Simulation summary

## Zr substituting for Al at the 180° domain wall on (10-10) in wurtzite AlN, zigzag inversion domain boundary (IDB*), charge state q = +1, one defect per 185 Å² of wall, planar wall motion
r2SCAN+rVV10 results
remark: not checked against measurements
ΔE‡ for motion of the undefected domain wall, same area of wall: 6.034 eV

## Mg in place of Al at the 180° domain wall on (21-30) in wurtzite AlN, an IDB* with a kink every 2½ cells, whose step moves those kinks, charge -1, one defect per 123 Å² of wall
PBEsol on r2SCAN+rVV10 geometries results
remark: not checked against measurements
ΔE‡ for motion of the undefected domain wall, same area of wall: 1.397 eV

## Y in place of Zr at the 180° domain wall on (010) in polar orthorhombic (Pca21) ZrO2, with the tetragonal pattern reversed and the polar layers in register, which is locally Pbca, charge -1, defect at (0, 0, 0) of the non-polar parent's cell, one defect per 54 Å² of wall, wall moving with oxygen crossing the cation plane
LDA on r2SCAN+rVV10 geometries results
remark: not checked against measurements
ΔE‡ for motion of the undefected domain wall, same area of wall: 0.690 eV

## Sr on the Hf sublattice at the 180° domain boundary on (010) in polar orthorhombic HfO2 (Pca2_1, No. 29), Pbca-like wall, tetragonal mode reversed, polar layers in registry, charge state -2, defect at (0, 0, 0) in the nonpolar parent cell, one defect per 53 Å² of wall, wall motion with O passing through the cation plane
LDA on r2SCAN+rVV10 geometries results
remark: not checked against measurements
ΔE‡ for motion of the undefected domain wall, same area of wall: 0.840 eV

## Y on the Hf sublattice at the 180° domain boundary on (110) in polar orthorhombic HfO2 (Pca2_1, No. 29), with the tetragonal pattern reversed and the polar layers in register, charge -1, defect at (0, 0, 0) of the non-polar parent's cell, one defect per 73 Å² of wall, wall moving with oxygen crossing the cation plane
r2SCAN on r2SCAN+rVV10 geometries results
remark: not checked against measurements; depends on the cell's width
ΔE‡ for motion of the undefected domain wall, same area of wall: 0.283 eV

## Sr on the Zr sublattice at the 180° domain boundary on (010) in polar orthorhombic ZrO2 (Pca2_1, No. 29), defect of charge -2 at (0, 0, 0) in paraelectric parent coordinates, one per 54 Å² of wall, tetragonal pattern unreversed, polar layers unshifted, oxygen staying within its cation tetrahedron as the wall advances
PBEsol on r2SCAN+rVV10 geometries results
remark: not checked against measurements
ΔE‡ for motion of the undefected domain wall, same area of wall: 0.098 eV

## protonic defect bonded to O at the (010) 180° domain wall of ferroelectric orthorhombic Hf0.5Zr0.5O2 (space group Pca2₁), X2^- mode keeps its sign across the DW, polar layers unshifted, [001] layered cation ordering, q = +1, O_4c site at (0.25, 0.25, 0.25) in the nonpolar reference cell, 1 defect/53 Å² of DW, DW motion by O shifts inside the cation tetrahedra
HSE06 on r2SCAN+rVV10 geometries results
remark: not checked against measurements
ΔE‡ for motion of the undefected domain wall, same area of wall: 0.145 eV

## wurtzite GaN with a gallium vacancy at a 180° domain wall on the (21-30) plane, IDB*-type boundary kinked every 2½ cells, advancing by displacement of its kinks, defect in the -3 charge state, 87 Å² of wall per defect
r2SCAN+rVV10 results
remark: not checked against measurements
ΔE‡ for motion of the undefected domain wall, same area of wall: 1.138 eV

## O in place of N at the 180° domain wall on (10-10) in wurtzite AlN, the zigzag inversion boundary IDB*, at -2% biaxial strain across the polar axis, charge +1, one defect per 92 Å² of wall, wall moving held flat
LDA on r2SCAN+rVV10 geometries results
remark: not checked against measurements
ΔE‡ for motion of the undefected domain wall, same area of wall: 3.702 eV

## Sr on the Hf sublattice at the 180° domain boundary on (010) in polar orthorhombic Hf0.5Zr0.5O2 (Pca2_1, No. 29), same tetragonal pattern in both domains, no polar-layer offset, cation species alternating by plane along [001], defect charge -2, site (0, 0, 0) of the nonpolar parent cell, wall area per defect 53 Å², wall moving by the shift-inside path (O stays within its cation tetrahedron)
r2SCAN on r2SCAN+rVV10 geometries results
remark: not checked against measurements
ΔE‡ for motion of the undefected domain wall, same area of wall: 0.158 eV

## Al on the Hf sublattice at the 180° domain boundary on (010) in polar orthorhombic Hf0.5Zr0.5O2 (Pca2_1, No. 29), with the tetragonal pattern kept and the polar layers in register, cations ordered in planes that alternate along c, at -2% biaxial strain across the polar axis, charge -1, defect at (0, 0, 0) of the non-polar parent's cell, one defect per 53 Å² of wall, wall moving with oxygen staying in its cation tetrahedron
LDA on r2SCAN+rVV10 geometries results
remark: not checked against measurements
ΔE‡ for motion of the undefected domain wall, same area of wall: 0.204 eV

## wurtzite AlN with a nitrogen vacancy at a 180° domain wall on the (11-20) plane, armchair-type IDB, defect with net charge +3e, defect coverage of one per 107 Å², planar wall displacement
r2SCAN on r2SCAN+rVV10 geometries results
remark: not checked against measurements
ΔE‡ for motion of the undefected domain wall, same area of wall: 2.048 eV

## polar orthorhombic Pca2₁ HfO2 with an O vacancy at the 180° domain wall on (010), tetragonal motif maintained across the boundary, polar layers not offset, defect with charge +2 at (0.25, 0.75, 0.25) in the paraelectric parent cell, O site in 3-fold coordination, 106 Å² of boundary per defect, boundary motion via O ions shifting inside their own cation tetrahedra
PBEsol on r2SCAN+rVV10 geometries results
remark: not checked against measurements
ΔE‡ for motion of the undefected domain wall, same area of wall: 0.463 eV

## La_Hf + V_O complex at the (010)-plane 180° domain wall in Pca2₁ orthorhombic Hf0.5Zr0.5O2, tetragonal motif retained, polar layers lined up, [001] layered cation order, net defect charge +1 e, frac. coords (0, 0, 0) and (-0.25, -0.25, 0.25) in the nonpolar parent, O site (CN 3), 53 Å² of DW per defect, DW migration via O displacement within its own cation tetrahedron
LDA on r2SCAN+rVV10 geometries results
remark: not checked against measurements
ΔE‡ for motion of the undefected domain wall, same area of wall: 0.080 eV

## Gd on the Hf sublattice at the 180° domain boundary on (010) in polar orthorhombic HfO2 (Pca2_1, No. 29), Pbca-like wall, tetragonal mode reversed, polar layers in registry, charge state -1, defect at (0, 0, 0) in the nonpolar parent cell, one defect per 53 Å² of wall, wall motion with O passing through the cation plane
PBEsol on r2SCAN+rVV10 geometries results
remark: not checked against measurements
ΔE‡ for motion of the undefected domain wall, same area of wall: 0.806 eV

## Li substituting for Al at the 180° domain wall on (11-20) in wurtzite AlN, armchair-type IDB, defect with net charge -2e, defect coverage of one per 107 Å², planar wall displacement
r2SCAN+rVV10 results
remark: not checked against measurements
ΔE‡ for motion of the undefected domain wall, same area of wall: 2.042 eV